SiC in P-6m2, no. 187, ultrathin sheet, layer count 2 by rev-vdW-DF2 (remark: doubtful) => ionisation energy 5.36 eV [measured: SiC (phase not stated): ionisation energy 6.46 eV (p-type; sum of electron affinity and band gap)]
MnP-type NiGe (0 0 1) surface, thickness t = 8.5 Å by WC => work function φ 4.40 eV
C in Fd-3m, no. 227 by PBE+D3(BJ) => computed largest E_g near the Fermi energy 4.122 eV, computed energy gap between occupied and unoccupied states 4.122 eV [measured: band gap 5.48 eV (diamond, CVD)]
lead-tin yellow type I (Pb2SnO4) in P42/mbc, no. 135, Bi dopant on a Sn site, site fraction 1/4 by PBE => a-axis length 8.990 Å, c 6.586 Å, average nearest-neighbor distance at the 6-coordinate dopant site 2.268 Å, ΔV/V (per-atom volumes) 3.125 %
TaSTe in R3m, no. 160, ultrathin sheet, thickness 1 layer by LDA (remark: doubtful) => work function φ 4.99 eV
W4SeS7 in R3m, no. 160, ultrathin sheet, thickness 1 layer by r²SCAN (remark: doubtful) => CBM depth below vacuum 3.91 eV
TiCrSe2 (11-20) surface in P-3m1, no. 164, thickness t = 5.4 Å by PBEsol => computed band gap 0.00 eV
ScCd3 in P63/mmc by optB88-vdW => D(E) averaged from about 0.4 eV below to about 0.4 eV above E_F 0.620 states/eV per atom
WNbSe2Te2 in P3m1, no. 156 by PBE+D3(BJ) => D(E) averaged from about 0.4 eV below to about 0.4 eV above E_F 0.469 states/eV per atom
PbSnTe2 in C2/m, (010) surface, 4.6 Å film by r²SCAN+rVV10 (remark: doubtful: it includes the strain energy of another functional's geometry) => surface energy per unit area 0.31 J/m^2
InGaSe2 in R3m, no. 160, ultrathin sheet, thickness 1 layer by r²SCAN+SOC (remark: doubtful) => CBM depth below vacuum 4.06 eV
CoPd, thin (100)-oriented layer, slab thickness ca. 8 Å, Miller indices {110} referred to the underlying cubic lattice by PBEsol => a-axis length 3.545 Å, lattice constant b 5.425 Å, average nearest-neighbour interatomic distance 2.429 Å, thickness t measured between outermost atomic centres 6.658 Å
HfZrCSi in Pmc21, no. 26 by PBEsol => atomic volume 14.1 A^3/atom
AgGaNBr (11-20) surface in R3m, no. 160, thickness t = 10.0 Å by HSE06 => computed band gap 1.58 eV
orthorhombic NaO4Cl (0 0 1) surface, thickness t = 3.6 Å by PBEsol => computed min. direct gap 5.908 eV
LiBr in I4/mmm, no. 139, neutral Li on the Br site, (001) biaxial strain ε = +2%, 32-atom cell, Br-rich limit by LDA (remark: doubtful: it includes the strain energy of another functional's geometry) => energy of formation 8.45 eV